Calculated properties

compound, space group, functional, remark, transverse acoustic velocity v_T in polycrystalline form [km s⁻¹], elastic Debye temperature θ_D [K]
monoclinic Cd₂Zn₄SOTe₄, "C2, monoclinic", PBEsol, -, 1.847, 211.7
Ba2HfTiRh2P4, C222, SevenNet-l3i5 (machine-learned potential), -, 2.049, 245.5
triclinic MgBi₄O₈, "P1̄, triclinic", PBEsol, -, 2.237, 300.6
orthorhombic CsAuZnTe₂, "Cmme, orthorhombic", PBEsol, -, 0.872, 91.06
monoclinic Ag₄Au₂In, "Cm, monoclinic", PET-OMAD-S (machine-learned potential), -, 1.538, 199.9
monoclinic Ge₅S₂Te₃, "Cm, monoclinic", PBEsol, -, 2.293, 263.9
Be2ZnCdTe4, Pc, PBEsol, -, 2.182, 244.3
orthorhombic Mn₂InB₂, "Cmmm, orthorhombic", HSE06, -, 3.414, 524.8
monoclinic RbKCaPbO₄, "P2/m, monoclinic", SevenNet-l3i5 (machine-learned potential), -, 2.573, 331.1
orthorhombic BaSr₂CaS₄, "Cmmm, orthorhombic", PET-OMAD-S+D3(BJ) (machine-learned potential), -, 2.908, 325.6
monoclinic Sn₂Ge₄Se₂TeS₃, "Cm, monoclinic", r²SCAN, doubtful: it relaxed to a cell whose proportions differ from the given one's by over 8%, 1.703, 193.4
monoclinic SrCaSc₂P₂O₂, "Pm, monoclinic", PBEsol, -, 1.794, 216.4
orthorhombic HfTi₂Ru₃Al₆, "Imm2, orthorhombic", PBEsol, -, 2.677, 367.3
AlInN2, Pmc21, r²SCAN, -, 3.949, 560.8
monoclinic Lu₃ScC₂F₄, "Cm, monoclinic", rVV10, -, 2.204, 297.4
tetragonal La₂Co₂SnSi, "P4mm, tetragonal", PBEsol, doubtful: it relaxed to a cell whose proportions differ from the given one's by over 8%, 2.020, 244.2